r2SCAN+rVV10 with HSE06 band edges gives antisite silicon on the selenium sublattice (Si_{Se}) in SiSe2 (silicon diselenide) (P21/c, #14) (4e Wyckoff site, (x, y, z) = (0.16, 0.03, 0.2)) a (1+/0) defect level above the top of the valence band of 0.52 eV, a (1+/0) defect level below the bottom of the conduction band of 2.57 eV, a (0/1−) defect level above the top of the valence band of 2.06 eV, a (0/1−) defect level below the bottom of the conduction band of 1.03 eV, a (1−/2−) defect level above the top of the valence band of 2.65 eV and a (1−/2−) defect level below the bottom of the conduction band of 0.44 eV.
r2SCAN+rVV10 with HSE06 band edges gives a selenium interstitial (Se_{i}) in Mg3Te2Se (Cc, #9) a number of unpaired electrons (q = +2) of 0.00, a number of unpaired electrons (q = +1) of 1, a number of unpaired electrons (q = 0) of 0.00 and a number of unpaired electrons (q = -2) of 0.00.
DFT (r2SCAN) predicts that PrRhSi2 (110) (Cmcm, #63) (Pr-terminated, with Si beneath) has a WF of 3.04 eV.
r2SCAN+rVV10 predicts that Cu2C3N3H5I2 (-111) (P-1, #2) (HI-terminated, with H beneath, from the bulk band edges) has an ionization potential of 4.92 eV.
DFT (r2SCAN) gives the (101) surface of BaAg2Ge2 (I4/mmm) (ending in Ag over Ge and, on the other side, ending in Ba over Ag) an average surface energy of the two slab faces of 0.86 J/m² and a mean direction-averaged surface stress (tensile positive) of 0.8 N/m.
hybrid DFT (HSE06) gives Ba3BAsS7 (001) (Pnma, #62) (terminated by a half layer of S, with As beneath, from the bulk band edges) an ionization potential of 6.26 eV.
DFT (r2SCAN) gives Ti4ZnGa3 (001) (Fmmm, #69) (terminated by a half layer of ZnGa, with 2 Ti beneath) a WF of 4.44 eV.
DFT (r2SCAN) gives Sr5Ge3 (112) (I4/mcm, #140) (terminated by a half layer of Sr, with Sr beneath) a Δz of surface Sr (positive away from the slab center) of -0.35 angstrom.
r2SCAN+rVV10 predicts that a random alloy of ZnSnSb1.792As0.208 (I-42d) has a heat of formation of -0.09 eV/atom.
DFT (r2SCAN) gives O on As's site next to interstitial H in zinc-blende GaAs (F-43m) a metastable (2+/1+) defect level above the top of the valence band of 0.27 eV and a metastable (1+/0) defect level above the top of the valence band of -0.08 eV.
r2SCAN with HSE06 band edges predicts that an interstitial hydrogen atom (H_{i}) in LuBiO3 (C2/c, #15) (at the defect's most favorable μ limit) has a formation energy ΔE_f with the Fermi level at the center of the bandgap of 0.39 eV.
DFT (r2SCAN) predicts that Cr2GeS4 (111) (Fd-3m, #227) (terminated by a half layer of Cr, with Ge beneath) has a Δz of surface Cr (positive away from the slab center) of -0.67 angstrom.
DFT (r2SCAN) gives the (100) surface of EuAsO4 (I41/amd) (ending in O over EuAsO2) a filled surface-state level above E_v of 0.25 eV and an azimuthally averaged tensile surface stress of 0.8 N/m.
DFT (r2SCAN) predicts that hole self-trapping in boron oxide-II has a polaron stabilization energy of 1.02 eV, a level position above the VBM of 2.66 eV, a strain energy of the distorted lattice of 1.64 eV and an activation energy for hopping of 0.51 eV.
DFT (r2SCAN) gives a neutral N vacancy in Ca3BN3 (P4/mmm) (site 1c at 0.5 0.5 0, N-rich) a formation energy of the unrelaxed defect of 3.67 eV.
r2SCAN+rVV10 with HSE06 band edges gives Ni on As's site in α-As2Te3 (C2/m) (site 4i at 0.29 0 0.86, in the growth that favours it most) a formation energy ΔE_f with the Fermi level at the center of the bandgap of 0.81 eV.
PBE0 gives the calcium–hydrogen complex (Ca_{Hf}–H_{i}) in baddeleyite-type hafnium oxide an association energy (Ca_{Hf} (q = -2) + H_{i} (q = +1) → (Ca_{Hf}–H_{i}) (q = -1), energy released on pairing) of 0.88 eV and an association energy (Ca_{Hf} (q = -2) + H_{i} (q = -1) → (Ca_{Hf}–H_{i}) (q = -3), energy released on pairing) of -0.19 eV.
r2SCAN with HSE06 band edges gives an oxygen interstitial (O_{i}) in Cd3O2S (Cc, #9) a (2+/1+) defect level above the top of the valence band of 0.16 eV, a (2+/1+) defect level below the bottom of the conduction band of 0.98 eV, a (1+/0) defect level above the top of the valence band of 0.67 eV and a (1+/0) defect level below the bottom of the conduction band of 0.47 eV.
r2SCAN+U+rVV10 predicts that CoO2 (P-3m1) has a monolayer electron affinity χ of 7.14 eV, a vertical distance between the top and bottom atoms of a layer of 1.87 angstrom, a center-to-center distance between adjacent layers in the bulk of 4.35 angstrom and a shortest interlayer contact of 2.96 angstrom.
hybrid DFT (HSE06) predicts that a scandium interstitial (Sc_{i}) in Sc3GaTe6 (Cmc21, #36) (remark: further charges may be stable) has a (3+/2+) defect level above the top of the valence band of 0.18 eV, a (3+/2+) defect level below the bottom of the conduction band of 0.88 eV, a (2+/1+) defect level above the top of the valence band of 0.75 eV and a (2+/1+) defect level below the bottom of the conduction band of 0.30 eV.
DFT (r2SCAN) gives AlIrO4 (100) (Cmmm, #65) (O-terminated, with AlIrO2 beneath) a WF of 7.12 eV.
r2SCAN with HSE06 band edges gives a silicon monovacancy (V_{Si}) in chalcopyrite BeSiP2 (at the defect's most favorable μ limit) (remark: further charges may be stable) a formation energy ΔE_f with the Fermi level at the center of the bandgap of 2.81 eV.
DFT (r2SCAN) predicts that PdAu4 (110) (C2/m, #12) (Au-terminated, with Au and Pd beneath) has a WF of 5.11 eV.
r2SCAN+rVV10 with HSE06 band edges gives Se on Si's site in SiAs4Se8 (F-43m) (in the growth that favours it most) a formation energy ΔE_f with the Fermi level at the center of the bandgap of 0.51 eV.